2-atom ruthenium nucleus on the clean NiAl(110) surface, energetically best arrangement flat on the substrate by r2SCAN+rVV10 => shortest Ru-Ru distance in the cluster 2.30 Å, d_min to surface Ni 2.41 Å, total Bader charge of the cluster -1.57 e, net Hirshfeld spin moment of the cluster 2.2 μ_B, E_adh, frozen free-cluster reference (positive = bound) 6.59 eV
5-atom ruthenium nucleus on the clean GaN(101̄0) surface, lowest-energy non-flat-lying structure by r2SCAN+rVV10 => shortest Ru-Ru distance in the cluster 2.23 Å, d_min to surface N 2.23 Å, total Bader charge of the cluster 0.42 e, net Hirshfeld spin moment of the cluster 5.9 μ_B, E_adh, frozen free-cluster reference (positive = bound) 8.47 eV
4-atom ruthenium cluster on the (111) surface of platinum, energetically best arrangement flat on the substrate by r2SCAN+rVV10 => shortest Ru-Ru distance in the cluster 2.29 Å, d_min to surface Pt 2.50 Å, total Bader charge of the cluster 1.05 e, net Hirshfeld spin moment of the cluster 3.5 μ_B, E_adh, frozen free-cluster reference (positive = bound) 10.78 eV
a 2-atom Ru cluster on W(110), with half a layer of O in threefold hollows (2×1), lowest form found, including any reaction with the surface by r2SCAN+rVV10 (remark: it reacts with the surface, and a lower structure may well be missing) => shortest Ru-Ru distance in the cluster 2.78 Å, d_min to surface O 1.94 Å, total Bader charge of the cluster -0.50 e, net Hirshfeld spin moment of the cluster 1.4 μ_B, E_adh, frozen free-cluster reference (positive = bound) 8.74 eV
supported Ru5 cluster on SiO₂(101) in the α-cristobalite phase (NH₂ density 4.9 nm⁻²), lowest-energy non-flat-lying structure by r2SCAN+rVV10 (remark: may include a change of the surface itself; the surface is metastable, as it has a lower form) => shortest Ru-Ru distance in the cluster 2.25 Å, d_min to surface N 2.24 Å, total Bader charge of the cluster -0.13 e, net Hirshfeld spin moment of the cluster 2.0 μ_B, E_adh, frozen free-cluster reference (positive = bound) 3.20 eV
a 5-atom Ru cluster on bare monoclinic HfO2(-111), lowest heaped or upright form by r2SCAN+rVV10 => shortest Ru-Ru distance in the cluster 2.26 Å, d_min to surface O 2.01 Å, total Bader charge of the cluster 0.29 e, net Hirshfeld spin moment of the cluster 3.9 μ_B, E_adh, frozen free-cluster reference (positive = bound) 7.19 eV
Ru_4 cluster on the clean Ta-terminated θ-TaN(0001) surface, lowest-energy non-flat-lying structure by DFT (PBEsol) => shortest Ru-Ru distance in the cluster 2.30 Å, d_min to surface Ta 2.41 Å, total Bader charge of the cluster -2.41 e, net Hirshfeld spin moment of the cluster 0.0 μ_B, E_adh, frozen free-cluster reference (positive = bound) 16.69 eV
2-atom ruthenium cluster on the (111) surface of iridium, lowest-energy non-flat-lying structure by r2SCAN+rVV10 => shortest Ru-Ru distance in the cluster 2.15 Å, d_min to surface Ir 2.42 Å, total Bader charge of the cluster 0.34 e, net Hirshfeld spin moment of the cluster 2.5 μ_B, E_adh, frozen free-cluster reference (positive = bound) 4.83 eV
5-atom ruthenium cluster on the (111) surface of silver, lowest-energy non-flat-lying structure by r2SCAN+rVV10 (remark: its magnetic state differs between methods) => shortest Ru-Ru distance in the cluster 2.38 Å, d_min to surface Ag 2.70 Å, total Bader charge of the cluster 0.27 e, net Hirshfeld spin moment of the cluster 8.7 μ_B, E_adh, frozen free-cluster reference (positive = bound) 7.28 eV
4-atom ruthenium nucleus on the clean ZrN(100) surface, lowest-energy non-flat-lying structure by r2SCAN+rVV10 => shortest Ru-Ru distance in the cluster 2.43 Å, d_min to surface N 1.99 Å, total Bader charge of the cluster -1.72 e, net Hirshfeld spin moment of the cluster 3.5 μ_B, E_adh, frozen free-cluster reference (positive = bound) 10.91 eV
3-atom ruthenium cluster on the (111) surface of copper, energetically best arrangement flat on the substrate by r2SCAN+rVV10 => shortest Ru-Ru distance in the cluster 2.43 Å, d_min to surface Cu 2.42 Å, total Bader charge of the cluster 0.05 e, net Hirshfeld spin moment of the cluster 6.6 μ_B, E_adh, frozen free-cluster reference (positive = bound) 7.06 eV
5-atom Ru cluster on TiN(111), with a full layer of O in the places of the next N, and H on one O in three, lowest-energy non-flat-lying structure by r2SCAN+rVV10 (remark: an idealized termination) => shortest Ru-Ru distance in the cluster 2.23 Å, d_min to surface O 2.04 Å, total Bader charge of the cluster 0.52 e, net Hirshfeld spin moment of the cluster 1.3 μ_B, E_adh, frozen free-cluster reference (positive = bound) 3.34 eV